First-principles data

LDA predicts that HgPt₃ (space group Pm3̄m, cubic) (+1.6% (111) biaxial strain) (remark: without LO-TO splitting) has a highest phonon wavenumber at q = 0 (without LO–TO splitting) of 185 cm⁻¹. r2SCAN gives Pb3ZrTi2O9 (space group Pmm2) (-1% biaxial strain in the (100) plane) (remark: doubtful) an average electron effective mass of 1.18 m₀. PBE predicts that MgO₅Zn₄ (space group R3m, rhombohedral) (-2.25% (0001) biaxial strain) has an a-axis length of 3.194 angstrom, a length of lattice vector c of 40.59 angstrom, a crystallographic density Dx of 5.083 g cm⁻³, a nearest-neighbor distance averaged over all atoms of 1.979 angstrom, a smallest first-neighbour distance of oxygen of 1.960 angstrom and a longest O–X distance (X = first-shell neighbor) of 1.989 angstrom. optB86b-vdW predicts that AlGaN₂ (space group P3m1, trigonal) has a volume of 11.1 Å³/atom.